DFT results

Q: What does PET-OMat-S (machine-learned potential) give for a neutral tellurium monovacancy (site 5 of 7) in W2Mo2STe7 in P3m1, no. 156 (36-atom supercell, elemental reference states) (remark: doubtful: it includes the strain energy of another functional's geometry)?
A: The ΔEf is 2.01 eV.

Q: What does HISS give for a (100)-oriented surface of Pd3Cu7 in C2/m, no. 12 (6.4 Å slab) (remark: doubtful: it includes the strain energy of another functional's geometry)?
A: The surface energy γ is 1.52 J/m2.

Task: estimate the DFT-r2SCAN result for a (110)-oriented surface of MoIr2Al in P4/mmm, no. 123 (8.0 Å slab).
Answer: density of states within about 0.2 eV of the Fermi energy 0.687 states/eV per atom

Q: What does DFT-r2SCAN give for C substituting for Ge in GeSe2 in I-42d (1 in 10)?
A: The energy of substitution is 3.31 eV.

Q: What does DFT-HSE06 give for Cd2Zn2SSe3 in Amm2, no. 38?
A: The calculated largest energy gap near the Fermi level is 1.854 eV and the calculated energy of the lowest unoccupied state relative to the highest occupied state is 1.854 eV.

Q: What does HSE12s give for Pd4AuZn5 in P4/mmm, no. 123?
A: The density of states within about 0.2 eV of the Fermi energy is 0.213 states/eV per atom.

Q: What does DFT-r2SCAN give for a neutral La vacancy (next to 4 Ag, 8 La and 1 Sr) in SrLa2Ag in P4mm (32-atom cell)?
A: The avg. 1NN radial relaxation around the defect (+ outward, − inward) is -0.111 angstrom and the largest host-atom relaxation distance is 2.669 angstrom.

Q: What does DFT-r2SCAN give for a neutral lutetium monovacancy in LuB2C in Pbam, no. 55 (32-atom supercell, elemental reference states)?
A: The ΔEf is 4.11 eV.